With r²SCAN+rVV10, we obtain for t-Hf₀.₅Zr₀.₅O₂:Ca (P42/nmc) with 3.12% Ca on the cation sublattice and 1.56% charge-compensating V_O on the O sublattice (clamped to the polar phase's (111) plane at -3% biaxial strain, in its own lowest orientation, one quasi-random Zr16Hf15CaO63 cell) (remark: the tetragonal cell is distorted, and is tetragonal only on average) an effective coordination number of O of 3.2 and a mean bond length of O of 2.128 Å.

With r²SCAN+rVV10, we obtain for charge-compensated Nb-doped polar orthorhombic Hf₀.₅Zr₀.₅O₂ (Pca2_1) with Nb on 12.5% and vacancies on 3.12% of the cation sites (stress-free, one quasi-random Zr14Hf13Nb4O64 cell) an effective coordination number of O of 3.2 and a mean bond length of O of 2.114 Å.

Calculations on Hf₀.₅Zr₀.₅O₂:Ba (Pca2₁, 3.12% cation-site substitution, 1.56% of O sites vacant for charge balance) ((111) film at -3% biaxial strain, one quasi-random Zr16Hf15BaO63 cell) with r²SCAN+rVV10 yield an effective coordination number of O of 3.3 and a mean bond length of O of 2.115 Å.

Calculations on Hf₀.₇₅Zr₀.₂₅O₂:Al (12.5 cat%) in the monoclinic P21/c phase with compensating V_O on 3.12% of sites (stress-free, one quasi-random Hf21Zr7Al4O62 cell) with r²SCAN+rVV10 yield an effective coordination number of O of 3.2 and a mean bond length of O of 2.080 Å.

With r²SCAN+rVV10, we obtain for Hf₀.₅Zr₀.₅O₂:Ga (Pca2₁, 6.25% cation-site substitution, 1.56% of O sites vacant for charge balance) (clamped to the polar phase's (111) plane at +2% biaxial strain, in its own lowest orientation, one quasi-random Hf15Zr15Ga2O63 cell) an effective coordination number of O of 3.3 and a mean bond length of O of 2.128 Å.

With r²SCAN+rVV10, we obtain for Pca2₁ Hf₀.₅Zr₀.₅O₂ with 6.25% Ge on the cation sites (clamped to the polar phase's (001) plane at +3% biaxial strain, in its own lowest orientation, one quasi-random Hf15Zr15Ge2O64 cell) (remark: the best-oriented polar phase is strongly distorted) an effective coordination number of O of 3.0 and a mean bond length of O of 2.099 Å.

Calculations on HfO₂:Si,Sn (3.12 and 3.12 cat%, respectively) in the monoclinic P21/c phase (stress-free, one quasi-random Hf30SiSnO64 cell) with r²SCAN+rVV10 yield an effective coordination number of O of 3.3 and a mean bond length of O of 2.102 Å.

Calculations on wurtzite Al0.75Sc0.25N with O on 6.25% of the anion sites and compensating vacancies on 2.08% of the cation sites (stress-free, one quasi-random Al35Sc12N45O3 cell) with r²SCAN+rVV10 yield an effective coordination number of O of 2.8 and a mean bond length of O of 1.873 Å.

Calculations on Gd,Nb:HfO₂, orthorhombic Pbcn, 6.25% Gd + 6.25% Nb on cation sites (stress-free, one quasi-random Hf28Gd2Nb2O64 cell) with r²SCAN+rVV10 yield an effective coordination number of O of 2.8 and a mean bond length of O of 2.077 Å.

With r²SCAN+rVV10, we obtain for polar orthorhombic HfO₂ (space group Pca2_1) with 12.5% of the cations replaced by Sc and 12.5% by Ta (stress-free, one quasi-random Hf24Sc4Ta4O64 cell) an effective coordination number of O of 3.4 and a mean bond length of O of 2.116 Å.

With r²SCAN+rVV10, we obtain for polar orthorhombic (Pca21) Hf0.5Zr0.5O2 with Sr on 6.25% of the cation sites and compensating vacancies on 3.12% of the O sites ((111) film at 0% biaxial strain, one quasi-random Hf15Zr15Sr2O62 cell) an effective coordination number of O of 3.3 and a mean bond length of O of 2.134 Å.

Calculations on t-Hf₀.₅Zr₀.₅O₂:Gd (P42/nmc) with 6.25% Gd on the cation sublattice and 1.56% charge-compensating V_O on the O sublattice (clamped to the polar phase's (001) plane at +3% biaxial strain, in its own lowest orientation, one quasi-random Hf15Zr15Gd2O63 cell) with r²SCAN+rVV10 (remark: the tetragonal cell is distorted, and is tetragonal only on average) yield an effective coordination number of O of 3.3 and a mean bond length of O of 2.158 Å.

With r²SCAN+rVV10, we obtain for the antipolar Pbca phase of HfO₂ with 3.12% of the cations replaced by La, another 3.12% by Gd and 1.56% of the O atoms removed for charge compensation (stress-free, one quasi-random Hf30LaGdO63 cell) an effective coordination number of O of 3.4 and a mean bond length of O of 2.136 Å.

Calculations on layered hexagonal GaN (layers constrained to be planar) co-doped with 2.08% Mg on the cation sublattice and 2.08% O on the anion sublattice (stress-free, one quasi-random Ga47MgN47O cell) with r²SCAN+rVV10 yield an effective coordination number of O of 3.1 and a mean bond length of O of 1.925 Å.

With r²SCAN+rVV10, we obtain for Ti-doped tetragonal Hf₀.₅Zr₀.₅O₂ (P42/nmc) with 6.25% of the cation sites substituted (clamped to the polar phase's (111) plane at +1% biaxial strain, in its own lowest orientation, one quasi-random Hf15Zr15Ti2O64 cell) an effective coordination number of O of 3.1 and a mean bond length of O of 2.114 Å.

Calculations on antipolar orthorhombic Pbca HfO₂ with cation fractions of 12.5% aluminum and 12.5% niobium (stress-free, one quasi-random Hf24Al4Nb4O64 cell) with r²SCAN+rVV10 yield an effective coordination number of O of 3.3 and a mean bond length of O of 2.090 Å.

With r²SCAN+rVV10, we obtain for Hf₀.₅Zr₀.₅O₂:Y (6.25 cat%) in the monoclinic P21/c phase with compensating V_O on 1.56% of sites (clamped to the polar phase's (111) plane at +1% biaxial strain, in its own lowest orientation, one quasi-random Hf15Zr15Y2O63 cell) (remark: the monoclinic phase is strongly distorted) an effective coordination number of O of 3.1 and a mean bond length of O of 2.132 Å.

Calculations on Hf₀.₅Zr₀.₅O₂:Al (6.25 cat%) in the monoclinic P21/c phase with compensating V_O on 1.56% of sites (clamped to the polar phase's (001) plane at +1% biaxial strain, in its own lowest orientation, one quasi-random Hf15Zr15Al2O63 cell) with r²SCAN+rVV10 yield an effective coordination number of O of 3.3 and a mean bond length of O of 2.106 Å.

Calculations on ZrO₂:Ca,W (6.25 and 6.25 cat%, respectively) in the monoclinic P21/c phase (stress-free, one quasi-random Zr28Ca2W2O64 cell) with r²SCAN+rVV10 yield an effective coordination number of O of 3.3 and a mean bond length of O of 2.128 Å.

With r²SCAN+rVV10, we obtain for polar orthorhombic (Pca21) Hf0.5Zr0.5O2 with V on 12.5% of the cation sites and N on 6.25% of the anion sites (stress-free, one quasi-random Hf14Zr14V4O60N4 cell) an effective coordination number of O of 3.1, a mean bond length of O of 2.099 Å, an effective coordination number of N of 1.0 and a mean bond length of N of 1.642 Å.

With r²SCAN+rVV10, we obtain for tetragonal (P42/nmc) HfO2 with Al on 12.5% of the cation sites, Ti on 6.25% of the cation sites and compensating vacancies on 3.12% of the O sites (stress-free, one quasi-random Hf26Al4Ti2O62 cell) (remark: the tetragonal cell is distorted, and is tetragonal only on average) an effective coordination number of O of 3.0 and a mean bond length of O of 2.058 Å.

Calculations on rock salt Zn0.67Mg0.33O with Be on 16.7% of the cation sites (stress-free, one quasi-random Zn24Mg16Be8O48 cell) with r²SCAN+rVV10 yield an effective coordination number of O of 3.8 and a mean bond length of O of 1.901 Å.

Calculations on tetragonal (P42/nmc) Hf0.5Zr0.5O2 with Y on 3.12% of the cation sites and H on 1.56% of the anion sites (stress-free, one quasi-random Zr16Hf15YO63H cell) with r²SCAN+rVV10 yield an effective coordination number of O of 3.3, a mean bond length of O of 2.150 Å, an effective coordination number of H of 2.8 and a mean bond length of H of 2.153 Å.

With r²SCAN+rVV10, we obtain for t-Hf₀.₅Zr₀.₅O₂:Mg (P42/nmc) with 6.25% Mg on the cation sublattice and 3.12% charge-compensating V_O on the O sublattice (clamped to the polar phase's (001) plane at 0% biaxial strain, in its own lowest orientation, one quasi-random Hf15Zr15Mg2O62 cell) (remark: the tetragonal cell is distorted, and is tetragonal only on average) an effective coordination number of O of 3.4 and a mean bond length of O of 2.137 Å.